First-principles data

HSE06 gives Mg2Zn2S3Te (Pmmm) (remark: doubtful: it includes the strain energy of another functional's geometry) a formation enthalpy of -0.91 eV/atom.
PBEsol gives Sn₂Ge₉Si₅ (R3m) a calculated VBM–CBM gap of 0.00 eV.